near-interface oxygen vacancy in the a-HfO2/a-In2O3 stack with 2 Al substituted for 2 Hf next to the vacancy, 2.0 angstroms inside the HfO2 (amorphous) from interface 1 by HSE06 (remark: one site in one model; a lower state of another sort isn't counted; a lower structure may be missing; the defect moves or rebonds away from this site; a hybrid's energy for a metal is a doubtful reference; not checked against measurements) → passivation reaction energy (negative if exothermic) exchanging atoms with fcc Al and hcp Hf (Fermi level at mid-gap of amorphous In2O3) 6.39 eV